DFT results

When Pt5Pd2Co in No. 139 is calculated with r2SCAN, the states at the Fermi level is 1.06 per eV per atom.

When Er2MgGe2 in P4/mbm is calculated with r2SCAN, the states at the Fermi level is 0.25 per eV per atom.

We ran r2SCAN on Zn3MgSc2 in No. 164 and found that its states at the Fermi level is 0.57 per eV per atom.

When Bi2AgS4 in No. 227 is calculated with r2SCAN+rVV10, the states at the Fermi level is 0.49 per eV per atom.

We ran r2SCAN on Ni2ScLa in No. 38 and found that its states at the Fermi level is 0.68 per eV per atom.

We ran r2SCAN on Al3GaCa4 in No. 25 and found that its states at the Fermi level is 0.44 per eV per atom.

We ran r2SCAN on TaW6Mo5 in Immm and found that its states at the Fermi level is 0.41 per eV per atom.

When Pd7Au2 in P-31m is calculated with r2SCAN, the states at the Fermi level is 1.09 per eV per atom.

When In3Cu2Sr2 in No. 12 is calculated with r2SCAN, the states at the Fermi level is 0.44 per eV per atom.

We ran r2SCAN on Al3NiY8 in No. 186 and found that its states at the Fermi level is 0.63 per eV per atom.

When eta-Ni6Mo6C is calculated with r2SCAN, the states at the Fermi level is 0.97 per eV per atom.

When CuBaP in No. 63 is calculated with r2SCAN+rVV10, the states at the Fermi level is 0.008 per eV per atom.

When Sn12Pd4La in No. 204 is calculated with r2SCAN, the states at the Fermi level is 0.47 per eV per atom.

When VMg14CuO16 in No. 47 is calculated with r2SCAN+U, the states at the Fermi level is 0.051 per eV per atom.

When In2Ag9Sr3 in No. 71 is calculated with r2SCAN, the states at the Fermi level is 0.45 per eV per atom.

We ran r2SCAN on Ga5Co2 in No. 194 and found that its states at the Fermi level is 0.12 per eV per atom.